DFT results

With r2SCAN on HSE06 geometries, we obtain for a tin dopant on a zirconium site (Sn_Zr) in monoclinic zirconium dioxide (charge +1, spin 1/2, about C1 symmetry, nucleus: O with 2 Zr at 2.07 to 2.10 Å and 1 Sn at 2.11 Å, 2.71 Å from the atom with the most spin) a quadrupole coupling eQVzz/h of ¹⁷O of -1.34 MHz and a net spin on the atom (in its Voronoi cell) of 0.063 electrons. With r2SCAN+rVV10, we obtain for XeF2 adsorbed on fluorinated β-Ga2O3(010), with 2.9 terminal F and 8.7 bridging F per nm² (coverage 0.73 per nm², intact) (remark: not checked against measurements; the surface is metastable, as it has a lower form) an adsorption energy (negative if bound) of -1.27 eV.